Simulation summary

Al2 Pt3 Sr1 in P6/mmm, hexagonal by r2SCAN, harmonic => softest optical mode frequency at the Γ point (r2SCAN, negative for an unstable mode) 51 cm-1, r2SCAN frequency of the highest-lying Γ phonon before the LO-TO correction 374 cm-1, lowest r2SCAN phonon frequency at zone-boundary points q = G/2 (negative if imaginary) -20 cm-1, frequency of the leading phonon instability in r²SCAN (negative, 0 if no mode is unstable) -20 cm-1, r²SCAN maximum phonon frequency ω_max 405 cm-1
F8 O1 Sb2 in C2/c, monoclinic by r2SCAN+rVV10, harmonic => softest optical mode frequency at the Γ point (r2SCAN, negative for an unstable mode) 25 cm-1, r2SCAN frequency of the highest-lying Γ phonon before the LO-TO correction 881 cm-1, lowest r2SCAN phonon frequency at zone-boundary points q = G/2 (negative if imaginary) 17 cm-1, frequency of the leading phonon instability in r²SCAN (negative, 0 if no mode is unstable) 0 cm-1, r²SCAN maximum phonon frequency ω_max 901 cm-1, mean phonon wavenumber at the r²SCAN level 326 cm-1
Hf1 Si1 Ti1 in I4/mmm, tetragonal, no spin by DFT-r2SCAN => ΔEf -0.76 eV per atom
ScSb15Br48 in Cm, (100) surface by r2SCAN+rVV10 => E_surf 0.19 J m⁻²
Ta8Nb3W2 in P-1, (011) surface by DFT-r2SCAN => workfunction 4.21 eV
Gd3 O1 Zn1 in Pm-3m, cubic by DFT-r2SCAN => density ρ 8.43 g/cc, E_compound − E_competing phases 79 meV per atom, E_coh 4.58 eV per atom, DOS at the Fermi level 0.52 per eV per atom
Al3 Cu2 in P-3m1, trigonal by DFT-r2SCAN => density ρ 4.75 g/cc, E_compound − E_competing phases 29 meV per atom, E_coh 3.91 eV per atom, DOS at the Fermi level 0.19 per eV per atom
Cu2 Ge2 Nd1 in I4/mmm, tetragonal by DFT-r2SCAN => volume per atom 17.4 Å^3/atom